Simulation summary

| compound | symmetry | functional | result |
|---|---|---|---|
| C14H14CuN2O6 | P-1 | r2SCAN+rVV10 | electron effective mass along the a axis 6.5 m₀; electron effective mass m_e* (5° off the b-axis) 23 m₀ |
| Zn3P2S8 | P-3m1 | r2SCAN | in-plane (ab) electron effective mass 0.82 m₀; effective mass of electrons along the crystallographic c axis 2.2 m₀ |